{"compound": "gas-phase reaction B(NEtMe)3 + H2O → B(NEtMe)2(OH) + HNEtMe", "method": "r2SCAN-D4//PBE0-D3(BJ)", "remark": "not checked against measurements; the barrier from the reactants' complex may be much higher", "activation enthalpy at 298 K (one step, from separated reactants) [kJ/mol]": 89.9}
{"compound": "bare amorphous Al2O3", "system": "surface Al atom (bonded to 4 O, and to Cl of the adsorbate; 1.0 Å below the adsorbate-free surface's top heavy atom) beside reacted AlMe2Cl (split into C2H6Al (on Al and O) and Cl (on Al)), coverage 0.90 per nm²", "method": "PBEsol ΔSCF on r2SCAN+rVV10 geometries", "remark": "its lab check passed, but had no case like this; one small patch, and a learned potential made the glass; its calibration, in a metal, may not carry over; other products may be lower", "core-level Al 2p3/2 binding energy (from the vacuum level of the adsorbate-free surface, calibrated to one measured line) [eV]": 80.13}
{"compound": "InGaZnO4 in the amorphous state", "system": "O atom (bonded to 3 In and 1 Ga; to 3 In without the defect; 2.81 Å from the defect) at interstitial H (charge +1; as a hydroxyl; nearest metals In at 2.5 Å, In at 2.7 Å, In at 2.7 Å, Ga at 2.7 Å and Ga at 2.8 Å)", "method": "HSE06 on r2SCAN geometries", "remark": "such values missed their lab check; a learned potential made the glass", "quadrupole coupling C_Q of ¹⁷O [MHz]": 3.24}
{"compound": "clean Ru(0001)", "system": "C atom (in CH3; bonded to 3 H, and to 3 Ru of the surface) of reacted AlHMe2 (split into CH4Al (on Ru) and CH3 (on Ru)), adsorbate coverage of 0.99 per nm²", "method": "RPBE ΔSCF on r2SCAN+rVV10 geometries", "remark": "its lab check passed, but had no case like this; other products may be lower", "core-level C 1s binding energy (from the Fermi level, calibrated to one measured line) [eV]": 284.16}
{"compound": "slab of Pca2_1 Hf0.5Zr0.5O2(111) in contact on both sides with the (111) surface of short-circuited rhodium electrodes", "system": "monodomain ordered-alloy ferroelectric 8 cation layers thick, fcc Rh constrained to its in-plane lattice, abrupt interfaces, polarization with respect to Fm-3m fluorite", "method": "RPBE on r2SCAN+rVV10 geometries", "remark": "not checked against measurements", "out-of-plane electric field in the film (negative if it opposes the polarization) [MV/cm]": 0.5}
{"compound": "amorphous SiO2 surface with an OH density of 4.1 nm⁻²", "system": "reaction O-[C5H13O2Si]* + Hf(OtBu)4 → O-Hf(OtBu)3* + [C5H13O2Si]OtBu (Hf(OtBu)4 = tetrakis(tert-butoxo)hafnium) at a full inhibitor layer of trimethoxy(propyl)silane (bound by Si(nPr)(OMe)3 + H* → SiC5H13O2* + CH4O; 2.8 per nm²), less one molecule per cell,, 1.45 nm² surface unit cell", "method": "ωB97M-V//r2SCAN+rVV10", "remark": "not checked against measurements; an unconfirmed saddle; crowded by its periodic images; one patch of a glass that a learned potential made; the slab has a lower form", "activation barrier (from the adsorbed state) [eV]": 2.01}
{"compound": "proton sitting on O at the 180° domain wall parallel to (100) in the polar orthorhombic Pca2₁ phase of HfO2", "system": "with the tetragonal pattern reversed and the polar layers in register, charge +1, defect at (0.25, 0.75, 0.25) of the non-polar parent's cell, 3-fold O site, one defect per 51 Å² of wall", "method": "PBEsol on r2SCAN+rVV10 geometries", "remark": "not checked against measurements; uncorrected for its images' field, which can attract the wall", "binding energy to the wall (positive if they attract) [eV]": 0.337, "size of its energy difference between the two domains [eV]": 0.002}
{"compound": "wurtzite ZnO", "space_group": "P63mc", "system": "N on O's site next to interstitial Li, charge 0, atom: Zn with 3 O at 1.94 to 2.04 Å, 1 N at 1.96 Å and 1 Li at 2.40 Å, 2.0 Å from the defect", "method": "r2SCAN ΔSCF", "remark": "such values missed their lab check, which had only other elements", "core-level Zn 2p binding-energy shift (relative to the perfect crystal) [eV]": -0.22, "initial-state part of the Zn 2p shift (relative to the perfect crystal) [eV]": 0.10, "final-state (screening) part of the Zn 2p shift (relative to the perfect crystal) [eV]": -0.32}
{"compound": "zinc-blende cadmium monosulfide", "space_group": "#216", "system": "Co substitutional on Cd", "method": "r2SCAN with HSE06 band edges", "remark": "this method missed its lab check on levels", "zero phonon line (electron capture at charge +1) [eV]": 1.86, "relaxation energy (electron capture at charge +1) [eV]": 0.26, "mean phonon energy (electron capture at charge +1) [meV]": 32, "lower bound on the Huang Rhys factor (electron capture at charge +1)": 8.1, "classical barrier to nonradiative capture (electron capture at charge +1) [eV]": 2.42, "emission width at 300 K (electron capture at charge +1) [eV]": 0.29}
{"compound": "2×1-reconstructed (100) face of silicon with one hydrogen atom chemisorbed on every dimer atom", "system": "band of the Si-H stretch of SiH bonded to three Si (one mode per cell) at the reacting site before the step Si-H* + Si(nPr)(OMe)3 → Si-Si(nPr)(OMe)2* + MeOH, 1.2 nm² supercell", "method": "rev-vdW-DF2", "harmonic wavenumber [cm-1]": 2081}
{"compound": "amorphous HfO2 surface with an OH density of 6.7 nm⁻²", "system": "HfCl4 adsorbed on a full inhibitor layer of aniline (bound by aniline + OH* → C6H6N* + H2O; 4.2 per nm²), less one molecule per cell,, 1.19 nm² surface unit cell", "method": "r2SCAN+rVV10", "remark": "not checked against measurements; it binds more strongly between the inhibitors; one patch of a glass that a learned potential made", "molecular adsorption energy (negative if bound) [eV]": -0.80}
{"compound": "gaseous CFBrI2", "system": "name: bromofluorodiiodomethane", "method": "binary-encounter-Bethe (BEB) theory on Hartree-Fock orbitals with an ωB97M-V threshold", "remark": "not checked against measurements", "total electron-impact ionization cross section at 10 eV [Å²]": 0.109, "total electron-impact ionization cross section at 12 eV [Å²]": 1.19, "total electron-impact ionization cross section at 15 eV [Å²]": 3.83, "total electron-impact ionization cross section at 20 eV [Å²]": 7.64, "total electron-impact ionization cross section at 30 eV [Å²]": 12.3, "total electron-impact ionization cross section at 50 eV [Å²]": 15.5}